{"compound": "gas-phase reaction CH3CH2CCH → CH3CHCCH + H", "method": "a collision-limit estimate on PBE0-D3(BJ) with Lindemann falloff", "remark": "not checked against measurements", "log10 of the upper-bound rate coefficient in s⁻¹ (300 °C, 100 Pa N2 buffer gas)": -14.3}
{"compound": "thermal ALD of Ru on Ru(0001) using Ru(CH2CHCH2)2(COD) followed by (CH3)2NNH2", "system": "doses: 10 Pa for 2 s then 100 Pa for 10 s, with 5 s purges, cod: 1,5-cyclooctadiene", "method": "a mean-field microkinetic model on rev-vdW-DF2 (worse than guessing on published processes)", "remark": "this model missed its lab check; the model has no sink for the precursor's carbon, so any that stays limits growth; no growth of Ru, with solid C favoured; that may be false, as this functional puts deposition too far uphill", "net Ru growth per cycle at 100 °C [atoms/nm²]": 0.00, "net Ru growth per cycle at 200 °C [atoms/nm²]": 0.00, "net Ru growth per cycle at 300 °C [atoms/nm²]": 0.00, "net Ru growth per cycle at 400 °C [atoms/nm²]": 0.00}
{"compound": "Ta3N5", "space_group": "#63", "system": "Ru_Ta, occupying 8f with 6 N neighbours at an average 2.09 Å", "method": "HSE06", "remark": "less sure for a partly filled d or f shell", "(+3/0) CTL above the VBM [eV]": 0.86, "(+3/0) CTL below the CBM [eV]": 1.41, "(0/−1) CTL above the VBM [eV]": 1.23, "(0/−1) CTL below the CBM [eV]": 1.04, "(−1/−2) CTL above the VBM [eV]": 1.54, "(−1/−2) CTL below the CBM [eV]": 0.73}
{"compound": "wurtzite Al0.75Sc0.25N with Zn on 12.5% of the cation sites and compensating vacancies on 4.17% of the N sites", "system": "stress-free, one quasi-random Al30Sc12Zn6N46 cell, lowest unconstrained path found for polarization reversal in 48 formula units", "method": "r²SCAN+rVV10", "remark": "not checked against measurements", "ferroelectric switching energy barrier [meV per formula unit]": 55.0}
{"compound": "subsurface interstitial F under the Al-terminated γ-TiAl(110) surface", "system": "indices of the four-atom cell, 1.5 F atoms/nm², most stable site up to 2.15 Å deep", "method": "rev-vdW-DF2", "maximal displacement magnitude among host atoms [angstrom]": 0.40, "lattice distortion energy of the host [eV]": 0.88}
{"compound": "C dangling bond (three Si back bonds) near the interface of SiO2 with the polar faces of 4H-SiC", "system": "0.8 Å into the 4H-SiC from interface 2, the C face, (000-1), of 4H-SiC against SiO2, total charge 0, reaction: C• + NH3 → C-NH2 + H", "method": "r2SCAN", "remark": "one path at one site in one model; only H's modes are counted; not checked against measurements", "vibrational zero-point term in the forward activation barrier for ¹H [eV]": -0.273, "forward-barrier shift from zero-point motion with deuterium [eV]": -0.193, "ΔE_ZPE,rev (H) [eV]": 0.034, "zero-point shift of the backward barrier, ²H [eV]": 0.024, "ZPE(final state) − ZPE(initial state), H isotope [eV]": -0.308, "change in reaction energy due to zero-point energy, deuterated [eV]": -0.218}
{"compound": "the gas-phase dissociation AlF3(NHMe2)⁻ (in loosely held pieces) → AlF3⁻ + HNMe2", "method": "ωB97M-V//ωB97X-D3(BJ)", "remark": "not checked against measurements; the ion is at best metastable; a dipole-bound anion wouldn't show in this basis", "dissociation energy at 0 K [eV]": 0.32}
{"compound": "Ir", "space_group": "Fm-3m", "system": "Mo migration by the vacancy mechanism, on Ir's site, paired with a vacancy of Ir", "method": "optB86b-vdW on r²SCAN geometries", "remark": "the same calculation in r2SCAN missed its lab check on differences between solutes; a lower, disordered structure isn't counted", "intrinsic diffusion activation energy (equilibrium vacancies) [eV]": 4.66, "extrinsic diffusion activation energy (fixed vacancy concentration) [eV]": 2.90}
{"compound": "TiO2 in the anatase structure", "system": "equilibrium I41/amd lattice, parent anatase cell axes ordered so that a ≤ b", "method": "LDA", "remark": "this method missed its lab check", "lattice parameter along the a axis [angstrom]": 3.742, "unit cell parameter b [angstrom]": 3.742, "unit-cell dimension c [angstrom]": 9.461, "cell volume per formula unit [Å^3]": 33.13}
{"compound": "decomposition of surface-bound OC(O)CC(O)CF2O to surface-bound OC(O)CC(O)CFO and fluorine adatom on Cu(111)", "method": "harmonic transition-state theory on rev-vdW-DF2", "remark": "this method missed its lab check on barriers", "log10(k1/s⁻¹), forward step, T = 200 °C": 11.5, "log10(k1/s⁻¹), forward step, T = 300 °C": 11.7, "log10(k1/s⁻¹), forward step, T = 400 °C": 11.8, "lg(k_rev/s⁻¹) at 300 °C, site-normalised, unit coverages": 5.2}
{"compound": "H-passivated Si(001)-(2×1)", "system": "reaction GeH2(g) + H* → GeH3* (insertion in a surface bond) at a surface Ge atom next to Ge, A = 2.36 nm² per surface cell", "method": "rev-vdW-DF2//r²SCAN+rVV10", "remark": "not checked against measurements", "E_ads before reaction (negative = bound) [eV]": -0.99, "energy of reaction, from isolated reactants to product [eV]": -2.12}
{"compound": "OH-terminated amorphous Al2O3 (7.2 OH nm⁻²)", "system": "MoCl5 adsorbed on a full inhibitor layer of 1,2,4-triazole (bound by triazole + OH* → C2H2N3* + H2O; 2.7 per nm²), A = 1.11 nm² per cell", "method": "rev-vdW-DF2//r²SCAN+rVV10", "remark": "not checked against measurements; one patch of a glass that a learned potential made; the slab has a lower form", "molecular E_ads, negative for exothermic adsorption [eV]": -1.53}
{"compound": "Mo(110), with half a layer of O in threefold hollows (2×1)", "system": "C atom (bonded to H, O and 2 C) of intact adsorbed AlMe2(OiPr), coverage 0.89 per nm²", "method": "RPBE ΔSCF on r²SCAN+rVV10 geometries", "remark": "not checked against measurements; at best metastable, as a reacted form is lower", "core-level C 1s binding-energy shift (relative to C bonded to H, O and 2 C in gaseous AlMe2(OiPr), after adding the adsorbate-free surface's work function) [eV]": -0.81}
{"compound": "Si–F bond scission by OH⁻(aq) in the Si(SiH3)3–F cluster representing a halogen-etched Si surface", "system": "1 further explicit water, etchant at 1 mol/L, associative path", "method": "r²SCAN-D4/SMD//B3LYP-D4", "remark": "this method missed its lab check; no saddle was found, so a constrained structure stands in for it; with so few waters the separated reactants lie too high, so the etchant seems too reactive", "first transition-state free energy with respect to infinitely separated reactants (silicon–oxygen bond formation and hydrogen transfer, 25 °C) [kJ/mol]": 28.0}
{"compound": "4H-SiC", "system": "V_C-V_Si complex, 4H, charge state -3, S = 1/2, hexagonal C and quasi-cubic Si sites, approximately Cs symmetry", "method": "DD-PBE0 on HSE06 geometries", "total spin-up minus spin-down population of the C atoms [electrons]": 0.27, "total spin-up minus spin-down population of the Si atoms [electrons]": 0.73}
{"compound": "chlorine-functionalized SiO2(101) in the α-cristobalite phase with 4.9 Cl per nm²", "system": "reaction Mo(CO)6 → Mo(CO)5* + CO, lateral cell area 1.63 nm², under 10 Pa of gas", "method": "transition-state theory on r²SCAN+rVV10", "remark": "this method missed its lab check on sticking probabilities", "log10 of the net rate per site in s⁻¹ at 150 °C, ignoring competing reactions": -12.2, "log10 of the net rate per site in s⁻¹ at 250 °C, ignoring competing reactions": -9.7, "log10 of the net rate per site in s⁻¹ at 350 °C, ignoring competing reactions": -7.9, "log10 of the net rate per site in s⁻¹ at 450 °C, ignoring competing reactions": -6.7}
{"compound": "B3 AlSb", "system": "Te_Sb, charge state +1", "method": "r2SCAN", "onsite force constant Φii of the tellurium atom along any direction [eV/Å²]": 6.4}
{"compound": "HfIr3", "space_group": "#221", "method": "PBEsol", "remark": "not checked against measurements", "ρλ at constant λ [×10⁻¹⁶ Ω m²]": 7.83}
{"compound": "clean m-HfO2(-111)", "system": "Ga atom (bonded to 3 C, and to O of the surface) of intact adsorbed GaEt3, surface coverage 0.76 nm⁻²", "method": "r²SCAN ΔSCF on r²SCAN+rVV10 geometries", "remark": "its lab check passed, but had no case like this; its calibration, in a metal, may not carry over", "Ga 2p3/2 XPS peak position on a binding-energy scale zeroed at the adsorbate-free surface's vacuum level and calibrated with one measured line [eV]": 1121.08}
{"compound": "missing O atom with 2 H atoms added, near the boundary of amorphous Al2O3 on amorphous InGaZnO4", "system": "depth in a-InGaZnO4 = 0.2 Å, relative to interface 1", "method": "HSE06", "remark": "one site in one model; a lower structure may be missing; the passivant doesn't stay bonded at the defect; an unsure charge correction; its depth differs with its charge; includes a wider rearrangement of the stack; not checked against measurements", "energy gained by binding 2 separate interstitial H atoms from 4.7 Å into a-InGaZnO4 (positive if bound), EF at the top of the a-InGaZnO4 valence band [eV]": -1.33, "binding energy of 2 H atoms relative to separate interstitials 4.7 Å into amorphous InGaZnO4 (positive if bound), Fermi level in the middle of the amorphous InGaZnO4 band gap [eV]": -1.33}
{"compound": "CH2NH adsorbed on Ni(111)", "method": "rev-vdW-DF2", "remark": "this method missed its lab check", "adsorption energy (negative values indicate binding) [eV]": -1.35, "ΔEf (vs. CH4(g), NH3(g), H2(g)) [eV]": 1.06}
{"compound": "Pd2Si", "space_group": "P-62m", "system": "randomly placed Pd atoms on Si sites, 5.8 per 100 lattice sites, or 17% of the Si sites, atoms at rest, averaged over directions", "method": "LDA + Kubo-Greenwood on PBEsol geometries", "remark": "not checked against measurements; part may come from the host's own distortion; many defects may have changed form on relaxing", "residual resistivity ρ0 [micro-ohm cm]": 81.3, "ratio of residual resistivity ρ0 to defect content [μΩ cm per % of sites]": 14}
{"compound": "HfF4(100)", "system": "reaction HfH* + F* + H2(g) → HfH2* + HF(g) at a top Hf atom (originally bonded to 6 F), 1.52 nm² cell", "method": "r²SCAN+rVV10", "remark": "not checked against measurements", "reaction energy for uptake of the ligand [eV]": 2.19}
{"compound": "amorphous InGaZnO4 (cooled at 270 K/ps)", "system": "Ga atom (bonded to 4 O at 1.78 to 1.87 Å), defect-free, quenched sample 2", "method": "HSE06 on r²SCAN geometries", "remark": "such values missed their lab check; a learned potential made the glass; the sign means little, as η is near 1", "⁷¹Ga quadrupole coupling constant (C_Q) [MHz]": -18.2}